Crystal  Space group  Case  Functional  Remark  Result
gas-phase dissociative ionization e⁻ + TiCl2(OMe)2 → TiCl2(OMe) + OCH3⁺ (rearranged) + 2 e⁻  -  -  PBE0-D3(BJ)//ωB97X-D3(BJ)  not checked against measurements  thermochemical threshold energy at 0 K 11.19 eV
vitreous Hf2Si2O5N2  -  reaction Hf-O + HF → Hf-F + H-O of one molecule with one Hf-O bond, for one 2.02 Å Hf–O bond chosen for its low-energy transition state, attacked Hf coordinated by 6 O, leaving O by 2 Hf, Hf–O–Hf angle 104°  PBE0-D3(BJ) on r²SCAN+rVV10 geometries  a learned potential made the glass  calculated gap of the cell at Γ (before the molecule comes) 4.85 eV
quartz (SiO2)  #154  C_Si-F_O pair, charge +1, C1 symmetry, local vibrational mode: the highest of 4  r2SCAN  its lab check passed, but had no case like this  isotope shift of the harmonic wavenumber (¹³C in place of ¹²C at the defect's C) -39.6 cm-1; isotope shift of the harmonic wavenumber (¹⁸O in place of ¹⁶O at an O 1.27 Å from the defect's C) -15.0 cm-1
two-atom system of uncharged He and La in free space  -  lowest-energy electronic solution found, vs. two non-interacting atoms  scalar-relativistic CCSD(T)  not checked against measurements  interaction energy (0.35 Å apart) 672.2 eV; interaction energy (0.4 Å apart) 488.0 eV; interaction energy (0.45 Å apart) 365.9 eV; interaction energy (0.5 Å apart) 280.2 eV; interaction energy (0.6 Å apart) 169.6 eV; interaction energy (0.7 Å apart) 104.9 eV